First-principles data

- Mo (Im-3m), Cu-Cu pair (Cu on Mo's site), 108-site supercell, 4.44 Å apart, on lattice sites 4.46 Å apart, sharing 2 host neighbours: r²SCAN (remark: this method missed its lab check on indium's pairs in Cu and Ag) binding energy E_b (positive values indicate an attractive interaction) 0.007 eV
- Ru (P63/mmc), Cl-F pair (Cl off-centre on a vacant Ru site and F off-centre on a vacant Ru site), 96-site supercell: RPBE on rescaled r²SCAN geometries (remark: the same calculation in r2SCAN missed its lab check on indium's pairs in Cu and Ag; may include binding to the vacancies beside the guests; the two sharing one site, which wasn't tried, may be lower) E_b of the most stable configuration found (E_b > 0 for attraction) 1.344 eV
- Cu (Fm-3m), Zn-F pair (Zn on Cu's site and F on Cu's site), 108-site supercell, 4.33 Å apart, on lattice sites 4.37 Å apart, sharing 1 host neighbour: r²SCAN (remark: this method missed its lab check on indium's pairs in Cu and Ag) binding energy E_b (positive values indicate an attractive interaction) -0.004 eV